Y2NBr3 [Ibam], at 3 GPa by SevenNet-l3i5 (machine-learned potential) => volume per atom 23.7 Å³ per atom